According to optB88-vdW, a thin film exposing the (010) face of AgF<sub>2</sub> (argentic fluoride) (thickness ≈ 11 Å, I substituted for the outermost F) has a DOS within ~0.2 eV of E<sub>F</sub> of 0.629 states/eV per atom.
According to r2SCAN+rVV10, the rhombohedral Ni<sub>3</sub>Sn<sub>2</sub>(10-11) surface in R-3m (17.6 Å thick film) has a DOS within ~0.2 eV of E<sub>F</sub> of 0.641 states/eV per atom.
According to DFT-LDA, the monoclinic IrSnTe<sub>4</sub>(010) surface in C2/m (8.2 Å thick film) has a DOS within ~0.2 eV of E<sub>F</sub> of 0.580 states/eV per atom.
According to N12, the hexagonal Sc<sub>3</sub>Ga<sub>4</sub>Ge<sub>2</sub>(10-10) surface in P-62m (17.8 Å thick film) has a DOS within ~0.2 eV of E<sub>F</sub> of 0.564 states/eV per atom.